DFT results

[DFT (PBE)] Cu2SO4 in Fddd: net magnetic moment = 0.00 μB per atom
[hybrid DFT (HSE06)] CsCdBr3 in P63/mmc: net magnetic moment = 0.00 μB per atom
[r2SCAN+rVV10] Ti2PoO6 in P-31m: net magnetic moment = 0.00 μB per atom
[r2SCAN+U+rVV10] MoSCl3 in C2/c: net magnetic moment = 0.00 μB per atom